Q: What does PBEsol on HSE06 geometries give for Rh substituting for Si (RhSi) in 4H-SiC (4H polytype, charge -2, spin 3/2, on the hexagonal site of Si, about C3v symmetry, nucleus: Si with 4 C at 1.83 to 1.90 Å, 3.08 Å from the atom with the most spin, mean of 3 alike)?
A: The net spin on the atom (in its Voronoi cell) is 0.041 electrons.

Task: estimate the r2SCAN on HSE06 geometries result for Be on Hf's site in monoclinic HfO2 in P21/c (charge -1, spin 1/2, about C1 symmetry, nucleus: Hf with 7 O at 2.02 to 2.25 Å, 4.23 Å from the atom with the most spin) (remark: this charge is never the stable one).
Answer: net spin on the atom (in its Voronoi cell) 0.008 electrons